Simulation summary

1. LiTaO₃ (lithium tantalate) (P4/mbm, tetragonal): r2SCAN ΔE (vs. R3c phase) 109.0 meV/atom